DFT results

We ran r2SCAN+rVV10 with HSE06 band edges on a monoclinic TaSe3 (10-1) contact to tetragonal HfO2 (101) (remark: this method failed a lab check: a barrier's change between two metals on one substrate) and found that its electron barrier is 3.71 eV and its hole barrier is 2.59 eV.
When Fm-3m Ir(110) on Amm2 BaTiO3(100) is calculated with r2SCAN+rVV10 with HSE06 band edges (remark: this method failed a lab check: a barrier's change between two metals on one substrate), the electron barrier is 0.714 eV and the hole barrier is 2.80 eV.